Computed values

r2SCAN molecular dynamics run on H-terminated Si(100)-(2×1) (one H per dimer atom), recoil ejection of SiH from the surface, kick 25° from the outward normal at a random open azimuth to the group SiH as a whole, which has 3 Si-Si bonds to the surface and whose Si lies 1.39 Å below the highest atom, 1.18 nm² cell at 0 K, one trajectory after a recoil of 9.44 eV finished: maximum restoring force on SiH = 4.52 eV/Å, outward z-displacement of SiH at the point of maximum force = 1.10 Å, emission angle θ with respect to the surface normal as the SiH comes clear = 59 degrees, E_trans,∥(SiH) on clearing the surface = 0.52 eV, rotational and vibrational kinetic energy of SiH on leaving the surface = 0.05 eV, kinetic energy Ek of the slab as the SiH comes free of the surface = 0.82 eV